Simulation summary

| formula | case | method | remark | surface coverage that minimizes the energy per molecule (out of 3.63, 4.15 and 4.84) [molecules/nm²] |
|---|---|---|---|---|
| bare Al(111) surface | ordered monolayer of the carboxylic acid C8H8O2 (R-COOH → RCOO* + ½ H2, R = benzyl) | BEEF-vdW on rev-vdW-DF2 geometries | this kind of calculation missed its lab check | 3.63 |